Calculated properties

CaHgGa (space group #187) by r²SCAN → calculated energy gap 0.00 eV